Calculated properties

We ran r²SCAN on N on O's site next to Sr on La's site in hexagonal La2O3 in P-3m1 (remark: the host may rearrange around N_O–Sr_La(+4); N_O–Sr_La(+4) may not be converged; the host may rearrange around N_O(+5); N_O(+5) may not be converged) and found that its binding energy Eb (N(O)⁵⁺ + Sr(La)⁻ -> (N(O)-Sr(La))⁴⁺, energy cost of separating the pair) is 1.30 eV.
When Sc on Si's site next to a vacancy of Si in 4H-SiC in P63mc is calculated with HSE (remark: Sc_Si–v_Si(-3) can rearrange into a lower defect; Sc_Si–v_Si can rearrange into a lower defect; v_Si can rearrange into a lower defect), the binding energy Eb (Sc(Si)⁻ + V(Si)²⁻ -> (Sc(Si)-V(Si))³⁻, energy cost of separating the pair) is -0.63 eV.
We ran r²SCAN on B on Si's site next to B on Si's site in β-Si3N4 in P63/m (remark: the host may rearrange around B_Si–B_Si(0)) and found that its binding energy Eb (B(Si)⁰ + B(Si)⁰ -> (B(Si)-B(Si))⁰, energy cost of separating the pair) is 0.68 eV.
We ran HSE on Sn on Hf's site next to Y on Hf's site in monoclinic HfO2 in P21/c and found that its binding energy Eb (Sn(Hf)⁰ + Y(Hf)⁰ -> (Sn(Hf)-Y(Hf))⁰, energy cost of separating the pair) is 0.25 eV, its binding energy Eb (Sn(Hf)⁰ + Y(Hf)⁻ -> (Sn(Hf)-Y(Hf))⁻, energy cost of separating the pair) is 0.09 eV and its binding energy Eb (Sn(Hf)²⁻ + Y(Hf)⁻ -> (Sn(Hf)-Y(Hf))³⁻, energy cost of separating the pair) is -0.36 eV.
We ran HSE on N on P's site next to a vacancy of Ga in zinc-blende GaP in F-43m (remark: N_P–v_Ga can rearrange into a lower defect; v_Ga can rearrange into a lower defect) and found that its binding energy Eb (EF at the VBM, energy cost of separating the pair) is 0.05 eV, its binding energy Eb (EF at midgap, energy cost of separating the pair) is 0.51 eV, its binding energy Eb (EF at the CBM, energy cost of separating the pair) is 0.51 eV and its binding energy Eb (neutral pair from neutral constituents, energy cost of separating the pair) is 0.05 eV.
When Sc on Hf's site next to Sc on Hf's site in HfZrO4 in Pc (an ordered alloy) is calculated with HSE (remark: the host may rearrange around Sc_Hf–Sc_Hf(+1); the host may rearrange around Sc_Hf(+1)), the binding energy Eb (Sc(Hf)⁰ + Sc(Hf)⁺ -> (Sc(Hf)-Sc(Hf))⁺, energy cost of separating the pair) is 1.11 eV.
We ran PBE0 on C on Si's site next to F on O's site in alpha-quartz SiO2 in P3221 (remark: the host may rearrange around F_O(0)) and found that its binding energy Eb (C(Si)⁰ + F(O)⁰ -> (C(Si)-F(O))⁰, energy cost of separating the pair) is 2.48 eV.
We ran HSE on a nearest-neighbor C(N)–V(Ga) pair in gallium nitride (GaN) (remark: C_N–v_Ga(0) can rearrange into a lower defect; C_N–v_Ga can rearrange into a lower defect) and found that its binding energy Eb (neutral pair from neutral constituents, energy cost of separating the pair) is 2.85 eV.
We ran HSE on Br on Te's site next to a vacancy of Cd in zinc-blende CdTe in F-43m and found that its binding energy Eb (EF at the VBM, energy cost of separating the pair) is 0.54 eV, its binding energy Eb (EF at midgap, energy cost of separating the pair) is 1.00 eV, its binding energy Eb (EF at the CBM, energy cost of separating the pair) is 1.00 eV and its binding energy Eb (neutral pair from neutral constituents, energy cost of separating the pair) is 1.61 eV.
We ran HSE on Ca on Al's site next to Sc on Al's site in wurtzite AlN in P63mc and found that its binding energy Eb (EF at the VBM, energy cost of separating the pair) is -0.02 eV, its binding energy Eb (EF at midgap, energy cost of separating the pair) is 0.00 eV, its binding energy Eb (EF at the CBM, energy cost of separating the pair) is 0.00 eV and its binding energy Eb (neutral pair from neutral constituents, energy cost of separating the pair) is -0.02 eV.
When Zn on In's site next to a vacancy of In in bixbyite In2O3 in Ia-3 is calculated with r²SCAN (remark: the host may rearrange around Zn_In–v_In(+2); the host may rearrange around Zn_In(+1); the host may rearrange around v_In(+1)), the binding energy Eb (Zn(In)⁺ + V(In)⁺ -> (Zn(In)-V(In))²⁺, energy cost of separating the pair) is 0.70 eV.
We ran HSE on a nearest-neighbor Zn(Ga)–Liᵢ pair in beta-Ga₂O₃ and found that its binding energy Eb (Fermi level at the host's own trapped hole's level, energy cost of separating the pair) is 0.00 eV, its binding energy Eb (EF at midgap, energy cost of separating the pair) is 0.75 eV, its binding energy Eb (EF at the CBM, energy cost of separating the pair) is 0.75 eV and its binding energy Eb (neutral pair from neutral constituents, energy cost of separating the pair) is 3.95 eV.
When a nearest-neighbor Ca(Zr)–Hᵢ pair in monoclinic ZrO₂ is calculated with r²SCAN, the binding energy Eb (Ca(Zr)²⁻ + Hᵢ⁺ -> (Ca(Zr)-Hᵢ)⁻, energy cost of separating the pair) is 0.74 eV and the binding energy Eb (Ca(Zr)²⁻ + Hᵢ⁻ -> (Ca(Zr)-Hᵢ)³⁻, energy cost of separating the pair) is -0.17 eV.
When a nearest-neighbor C(N)–O(N) pair in zinc-blende BN is calculated with r²SCAN, the binding energy Eb (C(N)⁰ + O(N)⁺ -> (C(N)-O(N))⁺, energy cost of separating the pair) is 0.18 eV and the binding energy Eb (C(N)⁻ + O(N)⁺ -> (C(N)-O(N))⁰, energy cost of separating the pair) is 0.84 eV.
We ran r²SCAN on a nearest-neighbor V(O)–V(Si) pair in sinoite (Si₂N₂O) (remark: the host may rearrange around v_O–v_Si(+2); a lower state of v_O–v_Si(+2) may be missing; v_Si can rearrange into a lower defect) and found that its binding energy Eb (V(O)²⁺ + V(Si)⁰ -> (V(O)-V(Si))²⁺, energy cost of separating the pair) is 4.24 eV.
When a nearest-neighbor Hᵢ–Hᵢ pair in alpha-quartz GeO₂ in No. 152 is calculated with r²SCAN, the binding energy Eb (Hᵢ⁺ + Hᵢ⁺ -> (Hᵢ-Hᵢ)²⁺, energy cost of separating the pair) is -0.60 eV.
When a nearest-neighbor Zn(Sn)–Zn(Sn) pair in rutile SnO₂ in No. 136 is calculated with HSE (remark: the host may rearrange around Zn_Sn–Zn_Sn(+2)), the binding energy Eb (Zn(Sn)⁺ + Zn(Sn)⁺ -> (Zn(Sn)-Zn(Sn))²⁺, energy cost of separating the pair) is 1.08 eV.
When a nearest-neighbor O(S)–V(Mo) pair in molybdenite (MoS₂) in No. 194 is calculated with HSE, the binding energy Eb (EF at the VBM, energy cost of separating the pair) is 0.49 eV, the binding energy Eb (EF at midgap, energy cost of separating the pair) is 0.49 eV and the binding energy Eb (neutral pair from neutral constituents, energy cost of separating the pair) is 0.49 eV.
When N on O's site next to a vacancy of O in alpha-SnO in P4/nmm is calculated with r²SCAN, the binding energy Eb (N(O)⁻ + V(O)²⁺ -> (N(O)-V(O))⁺, energy cost of separating the pair) is 0.64 eV and the binding energy Eb (N(O)⁻ + V(O)⁰ -> (N(O)-V(O))⁻, energy cost of separating the pair) is 0.15 eV.
We ran PBE0 on a nearest-neighbor Li(Zn)–S(O) pair in zinc oxide (ZnO) (remark: Li_Zn probably holds its hole too weakly here) and found that its binding energy Eb (Li(Zn)⁻ + S(O)⁰ -> (Li(Zn)-S(O))⁻, energy cost of separating the pair) is 0.04 eV.
When a nearest-neighbor As(Ga)–Si(Ga) pair in gallium arsenide (GaAs) is calculated with HSE, the binding energy Eb (As(Ga)²⁺ + Si(Ga)⁺ -> (As(Ga)-Si(Ga))³⁺, energy cost of separating the pair) is -0.56 eV, the binding energy Eb (As(Ga)⁺ + Si(Ga)⁺ -> (As(Ga)-Si(Ga))²⁺, energy cost of separating the pair) is -0.23 eV and the binding energy Eb (As(Ga)⁰ + Si(Ga)⁺ -> (As(Ga)-Si(Ga))⁺, energy cost of separating the pair) is 0.12 eV.
We ran HSE on a nearest-neighbor C(Al)–Cl(O) pair in alpha-Al₂O₃ in No. 167 (remark: C_Al–Cl_O can rearrange into a lower defect) and found that its binding energy Eb (C(Al)⁺ + Cl(O)⁺ -> (C(Al)-Cl(O))²⁺, energy cost of separating the pair) is 0.83 eV, its binding energy Eb (C(Al)⁰ + Cl(O)⁺ -> (C(Al)-Cl(O))⁺, energy cost of separating the pair) is 1.49 eV and its binding energy Eb (C(Al)⁻ + Cl(O)⁺ -> (C(Al)-Cl(O))⁰, energy cost of separating the pair) is 1.81 eV.
When N on O's site next to Sn on Ga's site in InGaZnO4 in P2/m (an ordered alloy) is calculated with r²SCAN, the binding energy Eb (N(O)⁰ + Sn(Ga)⁺ -> (N(O)-Sn(Ga))⁺, energy cost of separating the pair) is 0.01 eV and the binding energy Eb (N(O)⁻ + Sn(Ga)⁺ -> (N(O)-Sn(Ga))⁰, energy cost of separating the pair) is 0.79 eV.
We ran PBE0 on a nearest-neighbor Y(Hf)–Y(Hf) pair in zircon-type HfSiO₄ and found that its binding energy Eb (Y(Hf)⁰ + Y(Hf)⁰ -> (Y(Hf)-Y(Hf))⁰, energy cost of separating the pair) is 0.35 eV, its binding energy Eb (Y(Hf)⁻ + Y(Hf)⁰ -> (Y(Hf)-Y(Hf))⁻, energy cost of separating the pair) is 0.14 eV and its binding energy Eb (Y(Hf)⁻ + Y(Hf)⁻ -> (Y(Hf)-Y(Hf))²⁻, energy cost of separating the pair) is -0.35 eV.
We ran r²SCAN on a nearest-neighbor C(Ge)–Sn(Ge) pair in Ge and found that its binding energy Eb (C(Ge)⁰ + Sn(Ge)⁰ -> (C(Ge)-Sn(Ge))⁰, energy cost of separating the pair) is 0.33 eV.